Simulation summary

monoclinic Cs5AgSe2S [Cm, #8] / PBEsol+D3 (remark: doubtful: it includes the strain energy of another functional's geometry) / E_mix (ref. Cs5AgSe3 and Cs5AgS3, both P31m): -1.195 meV/atom
monoclinic Cs5AgSeS2 [Cm, #8] / HSE06+D3(BJ) (remark: doubtful: it includes the strain energy of another functional's geometry) / E_mix (ref. Cs5AgSe3 and Cs5AgS3, both P31m): -1.560 meV/atom